HSE gives MgSe (magnesium selenide) in P4₃32, #212 a calculated E_g of 2.52 eV. In experiments on MgSe (zinc blende, F-43m), the band gap is 4.05 eV (300 K).